## SnBiSbTe$_{4}$, 2D slab, +1% in-plane uniaxial strain perpendicular to the shortest lattice vector
GGA-PBE results
CBM depth below vacuum: 4.5 eV

## Cr$_{2}$Te$_{3}$ (chromium(III) telluride) in R-3
GGA-PBE results
lattice parameter a: 6.892 Å
c-axis lattice parameter: 18.45 Å
mass per unit volume: 6.388 g/cm³
mean nearest-neighbor separation: 2.729 Å
experiment: Cr2Te3 (P-31c): density = 7 g/cm³